Calculated properties

According to PET-OMat-S+D3(BJ) (machine-learned potential), AgGa2NaTe4 (space group I-42m) has a VRH shear modulus G of 6.69 GPa, an isotropic Young's modulus in the Voigt–Reuss–Hill (VRH) scheme of 18.88 GPa, an elastic stiffness coefficient c11 of 40.64 GPa, an elastic stiffness coefficient c12 of 33.45 GPa, an elastic stiffness coefficient c13 of 29.95 GPa and an elastic stiffness coefficient c33 of 56.84 GPa.

According to DFT-HSE06, B3Cd5ClO9 (space group Cm) has a unit cell dimension a of 8.191 angstrom, a unit-cell edge length b of 16.13 angstrom and a unit cell dimension c of 3.507 angstrom.

At the MACE-MPA-0 (machine-learned potential) level, Al2Cu4Ni (space group R3m) shows an atomic volume of 12.6 Å^3/atom.

According to DFT-HSE06, a neutral S vacancy in Sc2CS (space group R-3m) (28-atom cell) has a N(E) within ~0.4 eV of EF of 0.141 states/eV per atom.

At the DFT (LDA) level, a (110)-oriented N2NaTa surface (space group I-42d) (thickness t = 15.0 Å) shows a calculated band gap Eg of 0.91 eV.

At the DFT-PBEsol level, the (110) surface of MgLa2O4 (space group Cmce) (7.5 Å film) shows a surface energy γ of 1.30 J/m².

At the vdW-DF level, Ag2Mg6Rh (space group P-3m1) shows a N(E) within ~0.2 eV of EF of 0.376 states/eV per atom.

At the DFT-r2SCAN level, a (100)-oriented Ca4FeO5 surface (space group I4/m) (thickness t = 11.0 Å) shows a magnetic moment of 0.40 Bohr magnetons per atom.